DFT results

Al₃Sc₂GaN₆ in P3m1
functional: GGA-PBEsol
E_f: -1.36 eV per atom

ReRbCl₆ in R3̄, -0.5% biaxial strain in the (10-10) plane
functional: r²SCAN
lattice constant c: 8.545 Å
density ρ: 3.732 g/cc
average nearest-neighbor distance: 2.464 Å
shortest Rb nearest-neighbour distance: 3.481 Å
maximum distance from Rb to its first-shell neighbors: 3.661 Å
strain component in the direction normal to (101̄0): 0.478 %

PbSnSeS in C2/m
functional: GGA-PBEsol
VRH shear modulus G: 31.98 GPa
Hill Young's modulus EH: 80.81 GPa
maximum zone-centre vibrational frequency of the computational cell: 199.7 1/cm
νH: 0.264
longitudinal wave velocity of the polycrystalline aggregate: 3.773 km/s
polycrystalline transverse sound velocity: 2.138 km/s

TaAlPb₂O₆ in R3̄
functional: MACE-MPA-0 (machine-learned potential)
E_f: -2.36 eV per atom

ZnSe₂C₂O₆F₆ in R3̄
functional: HSE06+D3(BJ)
computed band gap Eg: 5.71 eV

hexagonal cadmium monosulfide, +2.25% shear strain between [0001] and [1-100]
functional: r²SCAN
average nearest-neighbor distance: 2.546 Å
shortest Cd nearest-neighbour distance: 2.546 Å
maximum distance from Cd to its first-shell neighbors: 2.553 Å

ordered Sc₀.₂Al₀.₈N in I4̄m2, -0.75% uniaxial strain along [100]
functional: r²SCAN
strain energy Es: 0.629 meV atom⁻¹
σ (uniaxial, tension positive): -2.227 GPa

BaCu2B2 in I4/mmm
functional: r²SCAN
electronic density of states near the Fermi level (within about 0.2 eV): 0.320 states/eV per atom
free-carrier plasma energy averaged over all directions: 5.470 eV
ωp (basal plane): 6.091 eV
ωp ∥ c: 3.943 eV
ρ × λ (directional average): 12.99 10⁻¹⁶ Ω m²
basal-plane resistivity scaling figure of merit (ρ0λ): 11.04 10⁻¹⁶ Ω m²